First-principles data

trigonal Hf3CN2 [P-3m1, no. 164] by MACE-MPA-0 (machine-learned potential) -> E_f -1.6 eV atom⁻¹
trigonal lead mercury zinc telluride Pb3Hg2ZnTe6 [P3m1, no. 156] by r2SCAN meta-GGA -> E_f -0.3 eV atom⁻¹
SrPbCl4 [R-3m] by PET-MAD-S 1.6 (machine-learned potential) -> E_f -2.1 eV atom⁻¹
ScAuGe [P63mc] by PET-OMAD-S (machine-learned potential) -> E_f -0.8 eV atom⁻¹
hexagonal Co4InBi intermetallic [P-6m2, no. 187] by DFT (PBEsol) -> E_f 0.4 eV atom⁻¹
tetragonal Gd4Co3Ga16 intermetallic [P4/mmm, no. 123] by PBE+U -> E_f -0.5 eV atom⁻¹
rhombohedral MnBi2Se4 by TPSS (remark: doubtful: it includes the strain energy of another functional's geometry) -> E_f -0.4 eV atom⁻¹
rhombohedral magnesium thallium arsenide MgTl2As2 [R-3m, no. 166] by PBE+D3(BJ) -> E_f 0.0 eV atom⁻¹
hexagonal YZn5 intermetallic [P6/mmm, no. 191] by DFT (PBE) -> E_f -0.3 eV atom⁻¹
tetragonal tantalum bismuth vanadium oxide TaBiV2O10 [P4, no. 75] by DFT (PBEsol) -> E_f -2.1 eV atom⁻¹
trigonal In3NPAs [P3m1, no. 156] by MACE-MPA-0 (machine-learned potential) -> E_f 0.0 eV atom⁻¹
monoclinic W2Mo2S7Se [Pm, no. 6] by r²SCAN+D3(BJ) -> E_f -1.0 eV atom⁻¹